{"compound": "CdSiO3", "space_group": "C2/m", "system": "-1.5% biaxial strain in the (100) plane", "method": "DFT-PBE", "me* [mₑ]": 0.35}
{"compound": "TiSc₂CaO₆", "space_group": "No. 44", "method": "DFT-PBE", "remark": "doubtful", "me* [mₑ]": 3.79}
{"compound": "aluminum niobate", "space_group": "No. 115", "system": "at 20 GPa", "method": "optB86b-vdW", "remark": "doubtful", "me* [mₑ]": 0.73}
{"compound": "Pb₅SSe₂Te₂", "space_group": "No. 160", "system": "-1.2% (0001) biaxial strain", "method": "optB88-vdW", "me* [mₑ]": 0.14}
{"compound": "MoSeTe", "space_group": "No. 187", "method": "PBE+D3(BJ)", "remark": "doubtful", "me* [mₑ]": 0.48}
{"compound": "TiCdCu₂Te₄", "space_group": "No. 121", "system": "under uniaxial strain of +0.5% in the [110] direction", "method": "DFT-PBE", "remark": "doubtful", "me* [mₑ]": 0.76}
{"compound": "silicon carbide", "space_group": "No. 186", "system": "-1% (0001) biaxial strain", "method": "GFN1-xTB (tight binding)", "me* [mₑ]": 0.56, "expt.": "unstrained SiC (phase not stated): electron mass 0.6 m_e (mean value)"}
{"compound": "elpasolite Rb2KScF6", "space_group": "Fm-3m", "method": "WC", "me* [mₑ]": 0.52}
{"compound": "rock-salt strontium sulfide", "space_group": "No. 225", "system": "at 3 GPa", "method": "DFT (LDA)", "me* [mₑ]": 0.39}
{"compound": "NaAuRe2O8", "space_group": "I-4", "system": "at 3 GPa", "method": "DFT-PBEsol", "me* [mₑ]": 0.73}
{"compound": "HfGeSi₂O₈", "space_group": "No. 44", "system": "-2% (001) biaxial strain", "method": "GLLB-SC", "me* [mₑ]": 0.43}
{"compound": "Cu3BrI2", "space_group": "Cm", "system": "Cm order", "method": "GFN1-xTB (tight binding)", "me* [mₑ]": 0.21}
{"compound": "RbCsTeI₆", "space_group": "No. 216", "system": "under uniaxial strain of +4.5% in the [001] direction", "method": "DFT (LDA)", "me* [mₑ]": 0.20}
{"compound": "Al₃PAs₂", "space_group": "No. 20", "method": "DFT-PBE", "remark": "doubtful", "me* [mₑ]": 0.33}
{"compound": "AlBN₂", "space_group": "No. 160", "system": "-2% (0001) biaxial strain", "method": "DFT-PBEsol", "me* [mₑ]": 0.42}
{"compound": "c-hafnium(IV) nitride", "method": "DFT (LDA)", "me* [mₑ]": 0.33}
{"compound": "rhombohedral bismuth ferrite", "space_group": "No. 161", "system": "biaxially strained by +2.4% in the (0001) plane, cell otherwise fixed", "method": "DFT-PBEsol", "remark": "doubtful", "me* [mₑ]": 6.19}
{"compound": "Sc2Al3BN6", "space_group": "Cm", "method": "DFT (LDA)", "me* [mₑ]": 1.28}
{"compound": "InSc3N4", "space_group": "Pmm2", "method": "SCAN", "remark": "doubtful", "me* [mₑ]": 0.77}
{"compound": "Sb₂Sc₂Se₃Te₃", "space_group": "No. 6", "method": "PBE+D3(BJ)", "remark": "doubtful: the gap is so narrow that the bands may be inverted", "me* [mₑ]": 0.48}
{"compound": "SnHfZn₂O₆", "space_group": "No. 146", "method": "DFT-PBE", "me* [mₑ]": 0.28}
{"compound": "Al₃AsSb₂", "space_group": "No. 9", "method": "DFT-PBEsol", "remark": "doubtful", "me* [mₑ]": 0.33}
{"compound": "Nb₂TaAsO₁₀", "space_group": "No. 6", "system": "under uniaxial strain of -3% in the [010] direction", "method": "SCAN", "me* [mₑ]": 0.76}
{"compound": "Ag3NbS4", "space_group": "P-43m", "method": "DFT-PBE", "me* [mₑ]": 1.38}